DFT results

Q: What does r2SCAN+rVV10 give for the band of the umbrella of CH3 bonded to Si (3 modes per cell) at the reacting site before the step O-SiMe3* + [AlMe2(OiPr)]2 → O-Al2Me3(OiPr)2* + SiMe4 (earlier: SiMe3(NMe2) binds at O-H and loses NMe2 as HNMe2) on hydroxylated α-cristobalite SiO2(101) (single silanols, 4.9 OH/nm²) (supercell cross-section 1.6 nm²) (remark: such values missed their lab check in r2SCAN+rVV10)?
A: The intensity-weighted average harmonic wavenumber is 1272 1/cm and the harmonic wavenumber with deuterium substituted for hydrogen is 1013 1/cm.